Simulation summary

Within HSE06, strontium yttrium oxide (Sr9Y2O12) (Cmmm) is found to have a calculated VBM–CBM gap of 4.60 eV.
Within r²SCANh, Hg2SnSiP4 (I-4) is found to have a calculated VBM–CBM gap of 1.29 eV.
LuSi3O (P-3m1) was studied in HSE06, where its calculated VBM–CBM gap equals 1.27 eV.
potassium magnesium phosphide (KMgP) (P4/nmm) was studied in HSE06, where its calculated VBM–CBM gap equals 2.58 eV.
Within HSE06, MgIn2Te2Se2 (C2) is found to have a calculated VBM–CBM gap of 1.90 eV.
K5Sr2O2 (I-42m) was studied in r2SCAN, where its calculated VBM–CBM gap equals 0.00 eV.
Within HSEsol, gallium selenide (Ga2Se5) (I4/m) is found to have a calculated VBM–CBM gap of 2.29 eV.
Within HSE06, beryllium tungsten oxide (BeW6O12) (P1) is found to have a calculated VBM–CBM gap of 2.39 eV.
gallium molybdenum sulfide (Ga3Mo2S7) (P-6) was studied in r²SCAN+rVV10, where its calculated VBM–CBM gap equals 1.52 eV.
Cs4BaSr3As4O12 (R3) was studied in DD-r²SCANH with spin-orbit coupling, where its calculated VBM–CBM gap equals 6.56 eV.
Within r2SCAN, the Nd-Y-Ga compound Nd6YGa (P4/mmm) (remark: 4f levels left out) is found to have a calculated VBM–CBM gap of 0.00 eV.
LiAsSeS (Cc) was studied in HSE06, where its calculated VBM–CBM gap equals 1.51 eV.